Computed values

Formula; Space group; System; Method; E_f [eV]
Fe2Co2PtNi3; Pmm2, no. 25; neutral O_i center, 32-atom supercell, elemental reference states; DFT-PBEsol; -0.10
La6IrCoPt2; R3, no. 146; neutral La_Pt center (next to 1 Ir and 6 La), 30-atom supercell, elemental reference states; DFT-PBEsol; 3.25